Within r²SCAN, Cd3PbS3Te [P3m1] is found to have a hole mass (harmonic mean over directions) of 0.386 m_e.
Within PBEsol, Co4SiGe [Imma, orthorhombic] is found to have a net magnetic moment of 0.6 μB per atom.
Mg2Zn3Se5 [R3m, rhombohedral] was studied in PBEsol, where its bulk modulus equals 57 GPa.
CaZn3SeTe3 [R3m, rhombohedral] was studied in r²SCAN, where its mean electron effective mass equals 0.14 electron masses.
Tl2Ga2S3Te [P3m1, trigonal] (at 1 GPa) was studied in evGW0@r2SCAN, where its theoretical smallest direct gap equals 0.703 eV.
Ta2WNb2C5 [P3m1, trigonal] was studied in optPBE-vdW, where its volume equals 11 Å³ per atom.
Within PBEsol, BaSr3Li4Sb4 [C2/m, monoclinic] is found to have a formation energy of -1.0 eV per atom.
CuAgSe4O10 [P-1, triclinic] was studied in HSE06+D3(BJ), where its largest spin moment on one atom equals 0.736 μB.